HgMgSeTe in R3m, In substituting for Hg, 1 in 7 | MS2 (remark: doubtful: it includes the strain energy of another functional's geometry) | substitution energy: -0.26 eV
AgGaO2 in Pna21, Zn substituting for Ga, 1 in 8 | BEEF-vdW (remark: doubtful: it includes the strain energy of another functional's geometry) | substitution energy: 2.55 eV
ordered ZrPtSe3.5Te0.5 in P3m1, point defect Ta_{Zr} (site 1 of 2), 1 in 6 | PET-OMAD-S (machine-learned potential) (remark: doubtful: it includes the strain energy of another functional's geometry) | substitution energy: 2.01 eV
2H-molybdenum ditelluride in P63/mmc, point defect Mn_{Mo}, 1 in 8 | rVV10 | substitution energy: 0.92 eV